Computed values

Crystal & Space group & Method & Occupation n_5d per La atom & Occupied La 5d band centre relative to E$_F$ [eV] & Occupation n_4f per La atom & Occupied La 4f band centre relative to E$_F$ [eV] & Occupation n_3d per Sc atom & Occupied Sc 3d band centre relative to E$_F$ [eV] \\
\hline
LaSc2Pd2 & I4/mmm & r2SCAN meta-GGA & 2.1 & -1.77 & 0.1 & -1.72 & 1.7 & -1.89 \\